Simulation summary

Task: estimate the DFT (LDA) result for a (100) thin film of Pd1 Ti1 (ca. 11 Å thick, outermost palladium exchanged for gold).
Answer: density of states within about 0.2 eV of the Fermi level 1.415 states/eV per atom

Q: What does DFT (LDA) give for the (100) surface of YRh2Sn (I4/mmm) (4.5 Å film)?
A: The density of states within about 0.2 eV of the Fermi level is 0.503 states/eV per atom.

Task: estimate the r2SCAN+SOC result for a (100)-oriented surface of Au4 Ca1 Cd2 (I4/mmm, #139) (10.6 Å thin film) (remark: doubtful).
Answer: density of states within about 0.2 eV of the Fermi level 0.373 states/eV per atom

Q: What does DFT-PBEsol give for a (001) thin film of Al3 Mn4 (slab thickness ca. 10 Å, Miller indices {100} in the underlying cubic lattice, In substitution at the outermost Al positions)?
A: The density of states within about 0.2 eV of the Fermi level is 0.917 states/eV per atom, the spin polarisation near the Fermi level is 4.56 % and the largest spin moment on one atom is 0.710 μB.

Task: estimate the optB88-vdW result for Mn1 Pd1 Si2 Y1 (I-4m2, #119).
Answer: density of states within about 0.2 eV of the Fermi level 0.611 states/eV per atom

Q: What does DFT-PBEsol give for a (100)-oriented surface of Cu1 Fe1 Zr3 (C2/m, #12) (15.7 Å thin film)?
A: The density of states within about 0.2 eV of the Fermi level is 0.990 states/eV per atom.

Task: estimate the DFT-r2SCAN result for a (11-20)-oriented surface of Au1 Cu1 Pd1 Sn2 (P3m1, #156) (6.6 Å thin film) (remark: doubtful).
Answer: density of states within about 0.2 eV of the Fermi level 0.473 states/eV per atom

Task: estimate the HISS result for FeCo5 (Cmmm).
Answer: density of states within about 0.2 eV of the Fermi level 0.252 states/eV per atom, spin polarisation near the Fermi level -26.60 % and largest spin moment on one atom 3.532 μB

Q: What does DFT-PBEsol give for a (100)-oriented surface of Ca1 Ge1 Pt1 Si2 (I4mm, #107) (12.8 Å thin film)?
A: The density of states within about 0.2 eV of the Fermi level is 0.348 states/eV per atom.

Q: What does DFT-r2SCAN give for a (101)-oriented surface of Au1 Fe2 Zr3 (P4/mmm, #123) (5.9 Å thin film)?
A: The density of states within about 0.2 eV of the Fermi level is 0.844 states/eV per atom and the spin polarisation near the Fermi level is -7.41 %.

Q: What does DFT-HSE06 give for a (001)-oriented surface of Ag6 Mg5 Y1 (P2/m, #10) (21.3 Å thin film)?
A: The density of states within about 0.2 eV of the Fermi level is 0.330 states/eV per atom.

Task: estimate the DFT-PBEsol result for a (101)-oriented surface of Al4 Nb1 Ru5 (P4/mmm, #123) (8.9 Å thin film).
Answer: density of states within about 0.2 eV of the Fermi level 0.657 states/eV per atom

Q: What does PBEsol+SOC give for Co3 Fe1 (R-3m, #166)?
A: The density of states within about 0.2 eV of the Fermi level is 1.112 states/eV per atom, the largest spin moment on one atom is 2.240 μB and the largest orbital moment on one atom, in size is 0.072 μB.

Q: What does r2SCAN+rVV10 give for Co1 Hf5 Zn4 (P4/mmm, #123)?
A: The density of states within about 0.2 eV of the Fermi level is 0.442 states/eV per atom.

Q: What does DFT-HSE06 give for Mg4 Y5 Zn1 (P4/mmm, #123)?
A: The density of states within about 0.2 eV of the Fermi level is 0.855 states/eV per atom.

Task: estimate the r2SCAN+SOC result for a (11-20)-oriented surface of C2 Hf3 (R-3m, #166) (9.8 Å thin film).
Answer: density of states within about 0.2 eV of the Fermi level 0.599 states/eV per atom

Q: What does DFT-HSE06 give for Ga1 N1 Ti2 (R3m, #160)?
A: The density of states within about 0.2 eV of the Fermi level is 0.341 states/eV per atom and the mean Fermi velocity is 4.702 10⁵ m/s.

Q: What does DFT-r2SCAN give for a (001)-oriented surface of B3 Ir1 Nb1 (Cmcm, #63) (9.5 Å thin film)?
A: The density of states within about 0.2 eV of the Fermi level is 0.210 states/eV per atom.

Q: What does DFT-r2SCAN give for a (100)-oriented surface of Al3 Co1 Ru2 (P4/nmm, #129) (10.4 Å thin film)?
A: The density of states within about 0.2 eV of the Fermi level is 0.711 states/eV per atom.

Task: estimate the DFT-PBEsol result for a (10-10)-oriented surface of Co1 In8 (P-62m, #189) (20.2 Å thin film).
Answer: density of states within about 0.2 eV of the Fermi level 0.528 states/eV per atom

Q: What does DFT-r2SCAN give for a (11-20)-oriented surface of Ni1 Ru1 (P3m1, #156) (3.9 Å thin film)?
A: The density of states within about 0.2 eV of the Fermi level is 1.110 states/eV per atom, the spin polarisation near the Fermi level is -29.06 % and the largest spin moment on one atom is 1.190 μB.

Task: estimate the DFT-PBEsol result for a (110)-oriented surface of Mg2 Pt3 Ta1 (P4/mmm, #123) (8.1 Å thin film).
Answer: density of states within about 0.2 eV of the Fermi level 0.586 states/eV per atom

Q: What does DFT (LDA) give for a (11-20)-oriented surface of Cu1 Ga1 N2 Ti4 (P-6m2, #187) (5.9 Å thin film)?
A: The density of states within about 0.2 eV of the Fermi level is 0.735 states/eV per atom.

Task: estimate the DFT-HSE06 result for Ag2 Au6 Mn1 (C2/m, #12).
Answer: density of states within about 0.2 eV of the Fermi level 0.230 states/eV per atom, spin polarisation near the Fermi level -0.54 % and largest spin moment on one atom 4.584 μB

Q: What does DFT-r2SCAN give for a (100)-oriented surface of Fe2 Si2 Th1 (I4/mmm, #139) (4.0 Å thin film)?
A: The density of states within about 0.2 eV of the Fermi level is 0.583 states/eV per atom, the spin polarisation near the Fermi level is 2.10 % and the largest spin moment on one atom is 1.622 μB.

Task: estimate the r2SCAN+rVV10 result for a (101)-oriented surface of B1 Ni2 Rh4 Ti2 (I4/mmm, #139) (17.7 Å thin film).
Answer: density of states within about 0.2 eV of the Fermi level 0.795 states/eV per atom

Task: estimate the N12 result for a (110)-oriented surface of Ni7 Pt3 (Pmm2, #25) (8.4 Å thin film).
Answer: density of states within about 0.2 eV of the Fermi level 1.727 states/eV per atom, spin polarisation near the Fermi level -64.71 % and largest spin moment on one atom 0.750 μB

Q: What does r2SCAN+D3(BJ)-ATM give for a (10-11)-oriented surface of Hf2 Mg2 Pt3 (R-3m, #166) (7.8 Å thin film)?
A: The density of states within about 0.2 eV of the Fermi level is 0.432 states/eV per atom.

Task: estimate the DFT-r2SCAN result for a (001)-oriented surface of P1 Pd4 (I4_1/a, #88) (5.6 Å thin film).
Answer: density of states within about 0.2 eV of the Fermi level 0.592 states/eV per atom

Q: What does DFT-r2SCAN give for a (001) thin film of Hf2 O1 (ca. 8 Å thick, outermost hafnium exchanged for titanium)?
A: The density of states within about 0.2 eV of the Fermi level is 0.853 states/eV per atom.

Q: What does PBEsol+SOC give for the (010) surface of MnNi5 (Cmmm) (5.2 Å film)?
A: The density of states within about 0.2 eV of the Fermi level is 1.483 states/eV per atom, the largest spin moment on one atom is 2.691 μB and the largest orbital moment on one atom, in size is 0.044 μB.

Task: estimate the r2SCAN+SOC result for a (10-10)-oriented surface of Nb1 P3 Ta2 (R32, #155) (9.9 Å thin film) (remark: doubtful: the average over energy may be far from the value at the Fermi level itself, and can even change the other way).
Answer: density of states within about 0.2 eV of the Fermi level 0.453 states/eV per atom